When the (001) surface of Bi4Cu8O4S7 (space group P2/m) is calculated with r2SCAN+rVV10, the workfunction is 6.06 eV.

We ran DFT (r2SCAN) on Sn3Zr9C8(0001) surface (space group R-3m) and found that its non-dissociative H2O adsorption energy with the r2SCAN functional is -0.27 eV.

When Nb3Ag2Se6 (space group Pbcn) is calculated with DFT (r2SCAN), the theoretical density is 6.66 g/cm3, the formation energy with respect to competing phases is 29 meV per atom, the cohesive energy E_c is 4.45 eV/atom and the total density of states (TDOS) at E_F is 0.34 per eV per atom.

We ran hybrid DFT (HSE06) on SnLi2Br6 (space group P42/mnm) and found that its calculated min. direct gap is 2.33 eV and its calculated band gap including spin-orbit coupling is 2.30 eV.

When ThZn4Lu2O4S5(001) surface (space group I-4m2) is calculated with DFT (r2SCAN) (remark: may be polar), the surface formation energy is 2.42 J/m².

When cadmium sulfide (CdS) (space group C2/m) is calculated with r2SCAN+rVV10, the E_form is -0.70 eV/atom. In experiments on CdS (α, wurtzite, P63mc), the formation enthalpy is -34.5 kcal/mol, or -0.748 eV/atom (298 K).

When Be2BaAs2 (space group I4/mmm) is calculated with DFT (r2SCAN), the theoretical density is 5.11 g/cm3, the formation energy with respect to competing phases is -76 meV per atom and the cohesive energy E_c is 3.85 eV/atom.

When FeO(NO3) (space group Pna21) is calculated with r2SCAN+U+rVV10, the modulus of rigidity (G) is 7 GPa and the elastic modulus (E) is 20 GPa.